First-principles data

| crystal | symmetry | case | functional | remark | result |
|---|---|---|---|---|---|
| CaSi | Cmcm | randomly placed Si atoms on Ca sites, 6.2 per 100 lattice sites, or 12% of the Ca sites | DFT (PBEsol) | many defects may have changed form on relaxing | root mean square deviation (RMSD) of atomic positions from the lattice sites 0.32 Å; maximum principal strain of any cell against the equal-volume ideal crystal, uncertainty up to 2 percentage points 2.7 % |
| bare θ-TaN(0001), Ta termination | - | ordered monolayer of the amine C6H7N (R-NH2 → RNH2*, R = phenyl), coverage 3.36 molecules nm⁻², 1 per surface cell | rev-vdW-DF2 | not checked against measurements; the uncoated surface has a lower, rebuilt form; a ring has leant over, and binds through its carbons | per-molecule reaction energy ΔE_r (from the uncoated surface and gaseous reactant, ΔE_r < 0 favorable) -3.01 eV; ΔE_rxn per unit area (vs uncoated surface + gas, negative if exothermic) -10.1 eV/nm² |
| bare amorphous Al2O3 | - | recoil ejection of O from the surface, kick along the outward normal to the O atom, which has 3 O-Al bonds to the surface and lies 0.71 Å below the highest atom, 1.11 nm² cell at 0 K, one trajectory after a recoil of 12.44 eV | r2SCAN molecular dynamics | a learned potential made the glass | ΔE_pot(t = 50.77 fs) 9.71 eV; ΔE_pot(t = 64.24 fs) 9.71 eV |
| bixbyite In2O3 | - | complex formed by nitrogen at the oxygen position and aluminum at the indium position, q = 0, S = 1/2, 6-fold coordinated In site with a mean O–In distance of 2.18 Å, approximate C1 symmetry | r2SCAN on HSE06 geometries | - | spin population summed over all Al atoms -0.01 electrons; spin population summed over all In atoms 0.00 electrons; spin population summed over all N atoms 0.80 electrons; spin population summed over all O atoms 0.20 electrons |